Crystal, Symmetry, System, Theory, Remark, Result
wurtzite aluminium nitride, -, "pair made of a B dopant on an Al site and a Ge dopant on an Al site, charge 0, spin 1/2, about C1 symmetry, nucleus: N with 3 Al at 1.85 to 1.89 Å and 1 Ge at 2.03 Å, 2.03 Å from the atom with the most spin", r2SCAN on HSE06 geometries, this charge is never the stable one, ¹⁴N nuclear quadrupole coupling constant 1.47 MHz; Voronoi atomic spin population ρ 0.179 electrons
wurtzite gallium mononitride, P6_3mc, "pair made of a Cd dopant on a Ga site and an In dopant on a Ga site, charge 0, spin 1/2, about Cs symmetry, nucleus: N with 3 Ga at 1.94 to 1.95 Å and 1 Cd at 2.25 Å, with the most spin", r2SCAN on HSE06 geometries, -, ¹⁴N nuclear quadrupole coupling constant 1.91 MHz; Voronoi atomic spin population ρ 0.367 electrons
hexagonal boron nitride, -, "N-on-B antisite, at the measured lattice, charge -1, spin 1/2, about Cs symmetry, nucleus: N with 2 B at 1.38 Å, 2.19 Å from the atom with the most spin", HSE06 hybrid DFT, "a lower, rearranged state exists; the sign means little, as η is near 1", ¹⁴N nuclear quadrupole coupling constant -2.09 MHz; asymmetry parameter η 0.96